Formula & Space group & Theory & Distance to the next valence band [eV] \\
\hline
Th3As4 & I-43d & r2SCAN+rVV10 & 0.00 \\
Cs$_2$TiO$_8$P$_2$ & Pnma & r²SCAN & 0.00 \\
C$_{15}$H$_{18}$INO & P$\bar{1}$ & r2SCAN+rVV10 & 0.14 \\
K$_3$NpO$_6$ & P2$_1$/c & r²SCAN & 0.00 \\
Sc$_2$SrSe$_4$ & Cmcm & r2SCAN+rVV10 & 0.00 \\
C$_{10}$H$_{22}$Cl$_2$N$_2$O$_4$ & P$\bar{1}$ & r2SCAN+rVV10 & 0.00 \\
α-strontium metagermanate & - & r²SCAN & 0.00 \\
HgAg$_2$SiTe$_4$ & I$\bar{4}$2m & r2SCAN+rVV10 & 0.00 \\
Rb$_8$I$_4$Br$_3$Cl & R$\bar{3}$m & r2SCAN+rVV10 & 0.00 \\
ZrP$_2$O$_6$F$_2$ & P$\bar{3}$m1 & r2SCAN+rVV10 & 0.35 \\
C18H10Cl2N2O & P-1 & r2SCAN+rVV10 & 0.13 \\
NbNa$_3$F$_8$ & C2/c & r²SCAN & 0.00 \\